Simulation summary

PBEsol run on K5Sr2Bi3 (space group I4/mmm) finished: bulk modulus = 15 GPa
r2SCAN+rVV10 run on PbSnTe2 (space group P4/mmm, tetragonal) finished: bulk modulus = 46 GPa
SevenNet-0 (machine-learned potential) run on Be3Zn3S4Se2 (space group Cm) finished: bulk modulus = 72 GPa
EAM (force field) run on FeAlCo2 (space group P4/mmm, tetragonal) finished: bulk modulus = 166 GPa
PET-OMat-S (machine-learned potential) run on Cu2Co (space group I4/mmm, tetragonal) finished: bulk modulus = 160 GPa
PBE run on TaTiSiGe (space group Pmm2, orthorhombic) finished: bulk modulus = 151 GPa
rigid-ion Morse (force field) run on Sn6SiGeO16 (space group Immm, orthorhombic) finished: bulk modulus = 231 GPa
SevenNet-l3i5 (machine-learned potential) run on ScLuSi2O7 (space group C2, monoclinic) finished: bulk modulus = 153 GPa
PBE run on Zr2GeSiO8 (space group I-4, tetragonal) finished: bulk modulus = 211 GPa
PET-OMAD-S (machine-learned potential) run on MoHfAs4 (space group Cm, monoclinic) finished: bulk modulus = 123 GPa
PET-OMAD-S (machine-learned potential) run on Zn3MgSe4 (space group P-43m, cubic) finished: bulk modulus = 57 GPa
MACE-MPA-0+D3(BJ) (machine-learned potential) run on In2SeS (space group R3m) finished: bulk modulus = 27 GPa
PET-OMat-S (machine-learned potential) run on Al8Cu2RuCo (space group I4/mmm, tetragonal) finished: bulk modulus = 102 GPa
PET-OMat-S (machine-learned potential) run on Sn5CGe4 (space group Imm2) finished: bulk modulus = 52 GPa
MACE-MPA-0 (machine-learned potential) run on Sn5Si4C3 (space group Cm, monoclinic) finished: bulk modulus = 72 GPa
rev-vdW-DF2 run on BiSbSeTe2 (space group P2/m, monoclinic) finished: bulk modulus = 32 GPa
MACE-MPA-0 (machine-learned potential) run on ZnCd2MgSO3 (space group Pm, monoclinic) finished: bulk modulus = 50 GPa
PBE run on Al4As2PSb (space group Cm, monoclinic) finished: bulk modulus = 65 GPa
MACE-MPA-0+D3(BJ) (machine-learned potential) run on ZnMgSe2 (space group R3m, rhombohedral) finished: bulk modulus = 56 GPa
PET-OMAD-S (machine-learned potential) run on Cd4Mg4S4Te3Se (space group Imm2, orthorhombic) finished: bulk modulus = 47 GPa
MACE-MPA-0 (machine-learned potential) run on GeSi3 (space group P3m1, trigonal) finished: bulk modulus = 81 GPa
Stillinger-Weber (force field) run on HgCd3SSe3 (space group R3m, rhombohedral) finished: bulk modulus = 55 GPa
MACE-MPA-0 (machine-learned potential) run on Si7C (space group P-43m, cubic) finished: bulk modulus = 81 GPa
PET-MAD-S 1.6 (machine-learned potential) run on Nb3TaAsP3 (space group Pmm2, orthorhombic) finished: bulk modulus = 168 GPa